Calculated properties

Compound	System	Method	Remark	Length of the Br–Si bond [Å]	Height relative to the topmost heavy atom of the surface before adsorption [Å]
bare RuAl(110)	Br atom (in BrSi; bonded to Si) of reacted SiBr4 (split into BrSi (on Ru), 2 × Br (on Al and Ru) and Br (on Ru)), coverage 1.00 per nm²	r2SCAN+rVV10	other products may be lower	2.21	4.0